Simulation summary

Crystal	System	Theory	Remark	ΔE_ads of the co-adsorbed reactant pair (negative if favorable) [eV]
bare α-quartz SiO2(0001), closed by siloxane bridges	etch step (*O)4Si + HF(g) + H2O(g) → (*O)3SiF + *OH + H2O(g) (HF breaking the Si-O back bond, with H2O as the proton's relay), supercell cross-section 1.44 nm²	HSE06-D3(BJ)//r2SCAN+rVV10 with a ωB97M-V cluster correction	not checked against measurements	-0.76
H-terminated Si(110) (one H per surface Si atom)	etch step (*Si)SiF3 + HF(g) + NH3(g) → *SiH + NH3(g) + SiF4(g) (HF breaking the last Si-Si back bond, with NH3 as the proton's relay; once the site has reacted with 2 HF), supercell cross-section 1.25 nm²	HSE06-D3(BJ)//r2SCAN+rVV10	not checked against measurements	-0.90